DFT results

[r2SCAN meta-GGA] Y2(CN2)3 in R-3c, rhombohedral: formation energy per atom = -0.93 eV per atom